DFT results

NiCp2 adsorbed on Ni/Si-terminated NiSi(111) precovered with 2.6 N(CH3)2 per nm², in-plane cell area 1.54 nm² by rev-vdW-DF2 => shortest C–Si bond length between adsorbate and surface 1.97 angstrom, length of the longest Ni-C bond within the adsorbed species 2.16 angstrom, maximum C-C bond length within the adsorbate 1.55 angstrom
CHCHCH on Si-terminated NiSi₂(111) with 15.6 preadsorbed Si atoms per nm², in-plane cell area 1.15 nm² by rev-vdW-DF2 (remark: the surface itself rearranges; the layer rearranges into a lower form than its reference) => shortest C–Si bond length between adsorbate and surface 1.86 angstrom, length of the longest C-H bond within the adsorbed species 1.10 angstrom, maximum C-C bond length within the adsorbate 1.48 angstrom